- GaGe2Sb [#122], under an applied pressure of 1.5 GPa: DFT-HSE06 mean atomic volume 25.5 Å³ per atom
- Zr6C5 [#12]: DFT-PBEsol mean atomic volume 13.9 Å³ per atom